Calculated properties

Crystal & Space group & System & Method & Remark & Result \\
\hline
Cl-terminated Si(001)-(2×1) under +3.0% in-plane strain & - & reaction GeH4(g) + Cl* → H* + GeH3Cl(g) (exchange with a surface group; the two bonds swap partners) at a surface Si atom, surface supercell of 2.51 nm² & ωB97M-V//r2SCAN+rVV10 & not checked against measurements & pre-reaction adsorption energy, negative when bound -0.14 eV; E(separated products) − E(separated reactants) 0.26 eV; product-complex energy relative to the separated reactants (products adsorbed, not yet desorbed) -0.07 eV; energy needed to release the adsorbed product into the gas phase 0.33 eV \\
InGaZnO$_4$ (amorphous, low density, 5.53 g/cm³) & - & In atom (with a share of the trapped electrons; neighbours O at 2.10, 2.20, 2.20 and 2.41 Å; nearest metal Zn at 2.58 Å; 4.55 Å from the defect) at interstitial H (charge -1; as a hydroxyl; nearest metals Zn at 2.4 Å, Zn at 2.5 Å, Zn at 2.7 Å, In at 3.2 Å and Ga at 3.3 Å) & LAK ΔSCF on r2SCAN geometries & not checked against measurements; a learned potential made the glass; it may ionize in a larger cell; metals trap two of the electrons, and in HSE06 such forms are almost never as stable as charge +1; includes a lasting rearrangement of the glass; without the cell's charged background, about 0.2 eV higher per unit of positive charge & In 3d binding energy relative to the average for indium in the defect-free film -0.69 eV \\
gas-phase dissociative ionization e⁻ + SbMe2(NHMe) → SbMe2⁺ + NHMe + 2 e⁻ & - & - & B2GP-PLYP-D3(BJ)//ωB97X-D3(BJ) & not checked against measurements & 0 K thermochemical threshold energy 9.96 eV \\
wurtzite AlN doped with 8.33% In on the cation sites & - & (0001) film, in-plane biaxial strain +3%, a single quasi-random Al$_{44}$In$_4$N$_{48}$ configuration & DFT (r2SCAN) & not checked against measurements & lattice constant a 3.236 angstrom; unit-cell parameter c 4.952 angstrom \\
[TiCl$_3$(OH)(H$_2$O)$_2$] in water & - & S = 0 state in an octahedral environment & ωB97M-V/SMD//B3LYP-D4 with 12 explicit outer waters & - & total charge on the outer waters from IAO population analysis 0.32 e \\
Sn-substituted Pca2₁ ZrO$_2$, 18.8% of cation sites & - & no applied stress, one SQS realization with cell contents Zr$_{26}$Sn$_6$O$_{64}$ & DFT (r2SCAN) & - & average low-frequency dielectric constant at constant strain 25.3; ε$_{11}$^S (static, a = long axis) 19.3; clamped static relative permittivity along b 26.6; static dielectric constant along the polar c axis at fixed strain 30.1 \\
amorphous In-Zn-O with In:Zn = 5:1 & - & In atom (bonded to 6 O at 2.07 to 2.31 Å), quenched, defect-free, sample ID 1 & r2SCAN with semicore states & such values missed their lab check, which had only other elements; a learned potential made the glass & ¹¹⁵In quadrupolar coupling constant C_Q 105 MHz \\
α-quartz SiO2 & P3221 & Mg on Si's site, charge -1, spin 1/2, about C1 symmetry, nucleus: O with 1 Si at 1.57 Å and 1 Mg at 1.88 Å, 2.76 Å from the atom with the most spin & PBEsol on HSE06 geometries & HSE06, which gave the structure, may spread the hole too far & isotropic hyperfine parameter a for ¹⁷O -13.1 MHz; A$_{dip}$(¹⁷O) (A∥ = A$_{iso}$ + 2A_dip) -33.2 MHz; ¹⁷O nuclear quadrupole coupling e²Qq/h 3.34 MHz; integrated spin magnetization in the atom's Voronoi volume 0.224 electrons \\
GaAs(110) clean surface & - & reaction Sb (adatom) + As (top layer) → Sb (top layer) + As (adatom) (an adatom's exchange into the top layer), surface supercell of 1.35 nm² & r2SCAN+rVV10 & - & zero-point vibrational contribution to the energy of reaction 0.00 eV \\
zinc-blende GaAs & F-43m & interstitial C, charge +1, spin 1/2, about C2v symmetry, nucleus: Ga with 4 As at 2.43 to 2.46 Å, 3.47 Å from the atom with the most spin, mean of 4 alike & r2SCAN on HSE06 geometries & - & integrated spin magnetization in the atom's Voronoi volume 0.030 electrons \\
cyclo[C(CHC)CCCHCH] adsorbed on Ru(10-15) & - & - & rev-vdW-DF2 & - & closest C(ads)–Ru(surf) contact 2.02 angstrom; longest carbon-carbon bond length in the adsorbate 1.49 angstrom \\
TiSi2 & Fddd & free-standing 0.62 nm thick (010) film, with a the shortest axis and c the longest, 9 atomic layers, both faces Si-terminated and cut 0.72 Å above the next Ti layer, with 4.9 Cl atoms/nm² adsorbed in an ordered layer on the top face & PBEsol on rescaled r2SCAN geometries & this method missed its lab check on elements' work functions & average work function of the top and bottom surfaces 4.83 eV \\